Computed values

When F substituting for O (site 3 of 4) in Mg3Zn4O7 in C2 (1 in 14) is calculated with DFT-r2SCAN, the cell length a is 10.22 Å, the unit cell dimension b is 4.597 Å, the c is 7.281 Å, the average distance from the dopant site to its 4 nearest neighbors is 2.164 Å and the per-atom volume change ΔV/V0 is 2.373 %. When Al3Ga3In2Sb8 in P1, #1 is calculated with DFT-r2SCAN, the cell length a is 4.406 Å, the unit cell dimension b is 7.646 Å and the c is 15.18 Å. We ran DFT-r2SCAN on Hf2MoSi2Ta in Pmc21, #26 and found that its cell length a is 3.532 Å, its unit cell dimension b is 8.304 Å, its c is 6.934 Å, its D_calc is 11.27 g cm⁻³, its average nearest-neighbor distance ⟨dNN⟩ is 2.607 Å and its shortest interatomic contact is 2.529 Å. We ran DFT-r2SCAN on P substituting for N (site 2 of 2) in Nb7C3N4 in P-6m2 (25% P) and found that its cell length a is 3.036 Å, its c is 20.72 Å, its average distance from the dopant site to its 6 nearest neighbors is 2.518 Å and its per-atom volume change ΔV/V0 is 6.136 %. We ran DFT-HSE06 on O3SbSc in R3m, #160 and found that its cell length a is 5.845 Å, its c is 7.510 Å, its D_calc is 4.814 g cm⁻³, its average nearest-neighbor distance ⟨dNN⟩ is 2.001 Å and its mean bond length at the Sb site for 3-fold coordination is 1.995 Å. When NaPZn in P63/mmc, #194 is calculated with DFT-r2SCAN, the cell length a is 4.007 Å and the c is 8.583 Å. When Si substituting for Ge (9-fold site) in Y2Sc4Ge3O2 in I4/mmm (8.33% Si) is calculated with DFT-r2SCAN, the cell length a is 4.257 Å, the c is 22.87 Å, the average distance from the dopant site to its 9 nearest neighbors is 3.022 Å and the per-atom volume change ΔV/V0 is -0.122 %. We ran DFT-r2SCAN on Hf_Y (8-fold site) in Ge3Y5 in P63/mcm, #193 (1 in 20) and found that its cell length a is 8.471 Å, its c is 6.383 Å, its average distance from the dopant site to its 8 nearest neighbors is 3.013 Å and its per-atom volume change ΔV/V0 is -1.523 %. We ran DFT-r2SCAN on Sb substituting for Pb in PbHgSSe in P3m1 (25% Sb) and found that its cell length a is 4.341 Å, its c is 6.962 Å, its average distance from the dopant site to its 3 nearest neighbors is 2.546 Å and its per-atom volume change ΔV/V0 is -0.514 %. We ran DFT-r2SCAN on Ag4CuMg5 in P4/mmm, #123 and found that its cell length a is 3.255 Å, its c is 16.46 Å, its D_calc is 5.869 g cm⁻³, its average nearest-neighbor distance ⟨dNN⟩ is 2.818 Å and its shortest interatomic contact is 2.750 Å. When CaLa2O6Zr in R3, #146 is calculated with DFT-PBEsol, the cell length a is 5.897 Å and the c is 14.70 Å. When ordered Hf0.5Ti0.5O2 in P21, #4 is calculated with DFT-r2SCAN, the cell length a is 4.846 Å, the unit cell dimension b is 4.942 Å and the c is 5.098 Å. We ran DFT-r2SCAN on ordered Ag3Ga0.5Al0.5 in P4/mmm, #123 and found that its cell length a is 4.059 Å and its c is 8.147 Å. We ran DFT-r2SCAN on Ga_Ge in GeNaO5Sb in C2/c, #15 (1 in 6) and found that its cell length a is 6.766 Å, its unit cell dimension b is 8.939 Å, its c is 7.290 Å, its average distance from the dopant site to its 4 nearest neighbors is 1.833 Å and its per-atom volume change ΔV/V0 is 0.932 %. We ran DFT-PBEsol on a (001)-oriented slab of indium(I) selenide (about 9 Å thick) and found that its cell length a is 4.070 Å, its unit cell dimension b is 12.73 Å, its average nearest-neighbor distance ⟨dNN⟩ is 2.827 Å and its separation of the outermost nuclei along the surface normal is 6.397 Å. When Pt_Pd in Ag5Au3PdSn3 in P3m1, #156 (1 in 4) is calculated with DFT-r2SCAN, the cell length a is 3.126 Å, the c is 27.36 Å, the average distance from the dopant site to its 12 nearest neighbors is 2.940 Å and the per-atom volume change ΔV/V0 is 0.083 %. When Zr_Sc in Cu2ScSi2 in I4/mmm, #139 (1 in 5) is calculated with DFT-r2SCAN, the cell length a is 3.800 Å, the c is 10.01 Å, the average distance from the dopant site to its 16 nearest neighbors is 3.030 Å and the per-atom volume change ΔV/V0 is -0.388 %. When AuPt9V2 in P4/mmm, #123 is calculated with DFT-r2SCAN, the cell length a is 3.912 Å and the c is 11.84 Å. When Sb_Mo in WC-type molybdenum mononitride in P-6m2, #187 (12.5% Sb) is calculated with DFT-r2SCAN, the cell length a is 2.886 Å, the c is 2.962 Å, the average distance from the dopant site to its 6 nearest neighbors is 2.401 Å and the per-atom volume change ΔV/V0 is 6.082 %. We ran DFT-PBEsol on GeMn3 in Pm-3m, #221 and found that its cell length a is 3.593 Å, its D_calc is 8.504 g cm⁻³, its average nearest-neighbor distance ⟨dNN⟩ is 2.540 Å and its shortest interatomic contact is 2.540 Å. We ran DFT-r2SCAN on Ru substituting for Rh in RhBO3 in R-3c (1 in 8) and found that its cell length a is 4.659 Å, its c is 14.46 Å, its average distance from the dopant site to its 6 nearest neighbors is 2.041 Å and its per-atom volume change ΔV/V0 is 0.250 %. We ran DFT-r2SCAN on Zn substituting for Ag (10-fold site) in Ag3Sn4 in P-1 (1 in 15) and found that its cell length a is 4.435 Å, its unit cell dimension b is 5.862 Å, its c is 6.993 Å, its average distance from the dopant site to its 10 nearest neighbors is 2.930 Å and its per-atom volume change ΔV/V0 is -0.237 %. When Co4FeGa3 in P4/mmm, #123 is calculated with DFT-r2SCAN, the cell length a is 2.848 Å and the c is 11.42 Å. When Zr_V in CrS4V2 in P-1, #2 (1 in 8) is calculated with DFT-PBEsol, the cell length a is 3.210 Å, the unit cell dimension b is 5.823 Å, the c is 6.368 Å, the average distance from the dopant site to its 9 nearest neighbors is 2.646 Å and the per-atom volume change ΔV/V0 is 3.531 %. When Zn_Hg (site 2 of 2) in CdHgMgS3 in Cm, #8 (1 in 4) is calculated with DFT-r2SCAN, the cell length a is 21.20 Å, the unit cell dimension b is 4.095 Å, the c is 6.665 Å, the average distance from the dopant site to its 4 nearest neighbors is 2.371 Å and the per-atom volume change ΔV/V0 is -2.294 %. When InScSe2 in R-3m, #166 is calculated with DFT-r2SCAN, the cell length a is 3.928 Å and the c is 22.96 Å. We ran DFT-r2SCAN on Te_Sb in ordered AlAs0.2Sb0.8 in I-4, #82 (1 in 16) and found that its cell length a is 9.602 Å, its c is 6.078 Å, its average distance from the dopant site to its 4 nearest neighbors is 2.760 Å and its per-atom volume change ΔV/V0 is 0.033 %. We ran DFT-r2SCAN on Y_Sc in CaInMgSc in F-43m, #216 (1 in 8) and found that its cell length a is 7.426 Å, its average distance from the dopant site to its 8 nearest neighbors is 3.280 Å and its per-atom volume change ΔV/V0 is 1.184 %. When S_As (site 2 of 3) in As3In5PSb in C2, #5 (1 in 9) is calculated with DFT-r2SCAN, the cell length a is 6.181 Å, the unit cell dimension b is 30.77 Å, the c is 4.365 Å, the average distance from the dopant site to its 4 nearest neighbors is 2.673 Å and the per-atom volume change ΔV/V0 is 0.572 %. We ran DFT-r2SCAN on Lu substituting for Sc (site 1 of 3) in Sc5RuAu4 in P4/mmm (10% Lu) and found that its cell length a is 3.339 Å, its c is 16.98 Å, its average distance from the dopant site to its 8 nearest neighbors is 2.971 Å and its per-atom volume change ΔV/V0 is 1.057 %. When Zn_Al (4-fold site) in Al3C3Lu in P63/mmc, #194 (4.17% Zn) is calculated with DFT-r2SCAN, the cell length a is 3.393 Å, the c is 17.02 Å and the per-atom volume change ΔV/V0 is 0.195 %. When Cu3Ga2Y in Cmmm, #65 is calculated with DFT-r2SCAN, the cell length a is 5.190 Å, the unit cell dimension b is 8.727 Å and the c is 4.094 Å.